compound, space group, system, functional, remark, isotropic HFCC of magnesium-25 [MHz], anisotropic ²⁵Mg hyperfine coupling constant b (A∥ = a + 2b) [MHz]
MgO, Fm-3m, "Rh on Mg's site, charge 0, spin 1/2, about D4h symmetry, nucleus: Mg with 6 O at 2.09 to 2.10 Å, 4.22 Å from the atom with the most spin, mean of 4 alike", DD-PBE0 on HSE06 geometries, the isotropic part lacks core polarization, -0.68, -0.09